1. Ca2O10SiSnTi2 (C2, #5), biaxially strained by +1.5% in the (010) plane: DFT-HSE06 longest Sn–neighbour distance in the first coordination sphere 1.926 Å, perpendicular strain ε⊥ along the (010) normal -0.994 %